HSE06+D3 predicts that HfCl2 [P63/mmc] has an energy of formation of -1.79 eV/atom.
r2SCAN+rVV10, against HSE06's band edges gives C on N's site in CdSiN2 [Pna21] a defect's donor level, below the conduction-band bottom of 2.41 eV, a dopant acceptor level above the valence-band top of 1.42 eV and a defect's deepest level, from the nearer band edge of 1.42 eV.
the study of doping limits (r2SCAN, against HSE06's band edges) gives orthorhombic Sr2Al2O5 [Ima2, #46] a n-type doping limit below the conduction-band bottom of 0.84 eV.
r²SCAN predicts that Ti3V2Ge3 [P63/mcm] has a volume of 15.1 Å³/atom.